Simulation summary

Within DFT-PBEsol, a (001)-oriented slab of HfC (~14 Å thick, outermost Hf replaced by Nb) is found to have a vacuum work function of 3.81 eV.
Within vdW-DF, a two-dimensional crystal of YBr in P3̄m1 (3 monolayers) is found to have a vacuum work function of 4.44 eV.
Within DFT-PBE, a (001)-oriented slab of CuAuSn (~13 Å slab cut parallel to {001} of the tetragonal parent structure, with Sb occupying the outermost Sn sites) is found to have a vacuum work function of 4.63 eV.
the TiMo(100) surface in Cmmm (14.3 Å thick) was studied in DFT-PBE, where its vacuum work function equals 3.65 eV.
Within rVV10, a two-dimensional crystal of In₂GaSe₄ in P3m1 (number of layers: 1) (remark: doubtful) is found to have a vacuum work function of 4.31 eV.
Within DFT-PBEsol, the Ag₃Zn(111) surface in Pm3̄m (4.6 Å thick) is found to have a vacuum work function of 4.63 eV.
Within DFT-PBEsol, the Nb₂W₃Mo₂(001) surface in C2/m (14.0 Å thick) is found to have a vacuum work function of 4.10 eV.
Within DFT-PBEsol, a (001) film of ZrC (about 9 Å thick, with Ti for the outermost Zr) is found to have a vacuum work function of 4.75 eV.